- transfer of one iodine atom from adsorbed Al(acac)I2 to the Al/Ir-terminated IrAl(110) surface to form adsorbed Al(acac)I, acac: acetylacetonate: r2SCAN+rVV10//rev-vdW-DF2 (remark: the same calculation in rev-vdW-DF2 missed its lab check) activation barrier from the adsorbed reactant 0.07 eV, energy of the transition state relative to the gas-phase reactant -2.80 eV
- the reaction SiFCH3* → SiCH3* + F* on Si/Ti-terminated Ti5Si3(0001): rev-vdW-DF2 (remark: this method missed its lab check; the program warned about an electronic state; the barrier may be too low, as DFT didn't follow the whole path) activation barrier from the adsorbed reactant 0.12 eV
- chd(ads) → cyclo[CH<sub>2</sub>CHCHCHCHCH](ads) + H(ads) on Cl-precovered Ru(0001) (5.9 Cl per nm²), 1.02 nm² cell, chd: 1,3-cyclohexadiene: rev-vdW-DF2 (remark: this method missed its lab check on clean surfaces' barriers) activation barrier from the adsorbed reactant 0.18 eV, reverse activation barrier from the separately adsorbed products 0.56 eV, energy of the transition state less that on the clean surface, both relative to the gas 1.47 eV
- reaction Al(CH<sub>3</sub>CH(CH<sub>2</sub>)CH<sub>3</sub>)I* → Al(CH<sub>3</sub>CH(CH<sub>2</sub>)CH<sub>3</sub>)* + I* on Al-terminated D023-ZrAl<sub>3</sub>(110): optB88-vdW//rev-vdW-DF2 (remark: the same calculation in rev-vdW-DF2 missed its lab check) activation barrier from the adsorbed reactant 0.03 eV
- the reaction Ir(CH2CHCH2)(CH2CHCH)* → Ir(CH2CHCH2)* + CH2CHCH* on Ir(100): rev-vdW-DF2 (remark: this method missed its lab check) activation barrier from the adsorbed reactant 0.40 eV
- SiH<sub>2</sub>I<sub>2</sub>* → SiH<sub>2</sub>I* + I* on Ru/Si-terminated RuSi(110) (CsCl-type) with 5.1 I per nm² already adsorbed, lateral cell area: 0.97 nm²: optB88-vdW//rev-vdW-DF2 (remark: the same calculation in rev-vdW-DF2 missed its lab check on clean surfaces' barriers; the barrier may be too low, as DFT didn't follow the whole path) activation barrier from the adsorbed reactant 0.80 eV, reverse activation barrier from the separately adsorbed products 1.08 eV, energy of the transition state relative to the gas-phase reactant 0.20 eV
- reaction Ti(N(CH3)2)4* → Ti(N(CH3)2)3* + N(CH3)2* on Si-terminated C54-TiSi2(111) precovered with 8.8 Si per nm², lateral cell area: 1.82 nm²: rev-vdW-DF2 (remark: this method missed its lab check on clean surfaces' barriers; the barrier may be far too high, as the path may not begin at the reactant's lowest pose; the search may have missed a lower arrangement of the layer) activation barrier from the adsorbed reactant 0.53 eV, energy of the transition state relative to the gas-phase reactant -1.14 eV
- reaction cyclo[CH2CHCHCHCHCH]* → C6H6* + H* on Mo/Si-terminated tetragonal MoSi2(110): optB88-vdW//rev-vdW-DF2 (remark: the same calculation in rev-vdW-DF2 missed its lab check) activation barrier from the adsorbed reactant 0.75 eV